Computed values

r2SCAN+rVV10 gives a neutral Te vacancy in NaBa3GaAs2Te2 (P21/c) a change of the net moment by a vacancy of 1.04 μB.